Simulation summary

a-GaZnO (Ga:Zn = 5:1), Ga atom (bonded to 4 O; 3.96 Å from the defect) at an O vacancy with one H 2.8 Å away (charge -1; as H on metal; the missing O was bonded to 3 Ga; the metals nearest to the vacant site are Ga at 1.5 Å, Ga at 1.6 Å, Ga at 2.3 Å, Ga at 2.9 Å and Ga at 3.1 Å) by HSE06 on r²SCAN geometries (remark: such values missed their lab check; a learned potential made the glass; metals trap two of the electrons) => C_Q (e²qQ/h) of ⁷¹Ga 8.7 MHz
a-Ga2O3, Ga atom (bonded to 4 O; 3.40 Å from the defect) at interstitial H (charge +1; as a hydroxyl; nearest metals Ga at 2.5 Å, Ga at 2.5 Å, Ga at 2.8 Å, Ga at 2.9 Å and Ga at 3.2 Å) by LAK on r²SCAN geometries (remark: such values missed their lab check; a learned potential made the glass; includes a lasting rearrangement of the glass) => C_Q (e²qQ/h) of ⁷¹Ga -17.3 MHz